| Crystal | Symmetry | Functional | Result |
|---|---|---|---|
| PaCoAu | Cmcm, no. 63 | r2SCAN meta-GGA | mean Bader charge (Pa) 1.43 e; mean Bader charge (Co) -0.80 e; mean Bader charge (Au) -0.63 e |
| PtSbTe | Pmn2<sub>1</sub>, no. 31 | r²SCAN+rVV10 | mean Bader charge (Pt) -0.68 e; mean Bader charge (Sb) 0.63 e; mean Bader charge (Te) 0.05 e |
| WNi<sub>4</sub>Ru | F-43m, no. 216 | r2SCAN meta-GGA | mean Bader charge (W) 0.91 e; mean Bader charge (Ni) -0.17 e; mean Bader charge (Ru) -0.22 e |
| RbLiO | Pnma, no. 62 | r2SCAN meta-GGA | mean Bader charge (Rb) 0.77 e; mean Bader charge (Li) 0.86 e; mean Bader charge (O) -1.64 e |
| SrGeAs<sub>2</sub> | I-42d, no. 122 | r²SCAN+rVV10 | mean Bader charge (Sr) 1.46 e; mean Bader charge (Ge) 0.49 e; mean Bader charge (As) -0.98 e |
| Ni<sub>2</sub>Cu<sub>3</sub>Au<sub>2</sub> | C2/m, no. 12 | r2SCAN meta-GGA | mean Bader charge (Ni) 0.19 e; mean Bader charge (Cu) 0.22 e; mean Bader charge (Au) -0.52 e |
| L21 TbAg2In | - | r2SCAN meta-GGA | mean Bader charge (Tb) 1.53 e; mean Bader charge (Ag) -0.72 e; mean Bader charge (In) -0.10 e |
| C<sub>11</sub>H<sub>11</sub>N<sub>3</sub>S<sub>2</sub> | P-1, no. 2 | r²SCAN+rVV10 | mean Bader charge (C) 0.20 e; mean Bader charge (H) 0.14 e; mean Bader charge (N) -1.32 e; mean Bader charge (S) 0.11 e |
| ScMnC | C2/m | r2SCAN meta-GGA | mean Bader charge (Sc) 1.54 e; mean Bader charge (Mn) 0.22 e; mean Bader charge (C) -1.75 e |
| Sr3Zn2Ga4 | P-6m2 | r2SCAN meta-GGA | mean Bader charge (Sr) 1.38 e; mean Bader charge (Zn) -0.59 e; mean Bader charge (Ga) -0.74 e |
| C28H30O2S2 | P-1 | r²SCAN+rVV10 | mean Bader charge (C) 0.05 e; mean Bader charge (H) 0.01 e; mean Bader charge (O) -1.18 e; mean Bader charge (S) 0.28 e |
| C<sub>30</sub>H<sub>20</sub>Cl<sub>2</sub> | P-1, no. 2 | r²SCAN+rVV10 | mean Bader charge (C) -0.02 e; mean Bader charge (H) 0.06 e; mean Bader charge (Cl) -0.27 e |
| Nd<sub>8</sub>CoGa<sub>3</sub> | P6<sub>3</sub>mc, no. 186 | r2SCAN meta-GGA | mean Bader charge (Nd) 0.97 e; mean Bader charge (Co) -2.05 e; mean Bader charge (Ga) -1.89 e |
| NiCuIn4 | I4/mcm | r2SCAN meta-GGA | mean Bader charge (Ni) -0.50 e; mean Bader charge (Cu) -0.24 e; mean Bader charge (In) 0.18 e |
| Y<sub>7</sub>AuSe<sub>5</sub> | Cmcm, no. 63 | r²SCAN+rVV10 | mean Bader charge (Y) 1.58 e; mean Bader charge (Au) -2.73 e; mean Bader charge (Se) -1.67 e |
| Y<sub>3</sub>Cu<sub>2</sub>In<sub>9</sub> | Immm, no. 71 | r2SCAN meta-GGA | mean Bader charge (Y) 1.54 e; mean Bader charge (Cu) -0.46 e; mean Bader charge (In) -0.41 e |